{"formula": "FeCoN", "sg": "Pmn21", "xc": "PBE", "formation energy from the elements [eV per atom]": 0.08}